{"formula": "HgCoPu2O8", "sg": "Cmmm", "xc": "r2SCAN+U", "cell volume per atom [Å3/atom]": 13.4}
{"formula": "tetragonal Ti3NbFe2", "sg": "P4/mmm", "xc": "r²SCAN", "cell volume per atom [Å3/atom]": 14.6}
{"formula": "monoclinic Na2TlPuO6", "sg": "P21/c", "xc": "r²SCAN", "cell volume per atom [Å3/atom]": 13.7}
{"formula": "orthorhombic NiIr2Zn3", "sg": "Cmmm", "xc": "r²SCAN", "cell volume per atom [Å3/atom]": 13.0}